Compound; System; Method; Remark; Core-level Rh 3d5/2 binding energy (from the Fermi level, calibrated to one measured line) [eV]; Core-level Rh 3d5/2 binding-energy shift (relative to the substrate's own line) [eV]
bare Rh(111); "surface Rh atom (bonded to 9 Rh, and to P of the adsorbate; 0.2 Å above the adsorbate-free surface's top heavy atom) beside intact adsorbed PH3, coverage 1.01 per nm²"; PBEsol ΔSCF on r2SCAN+rVV10 geometries; "its lab check passed, but had no case like this; at best metastable, as a reacted form is lower"; 307.23; 0.01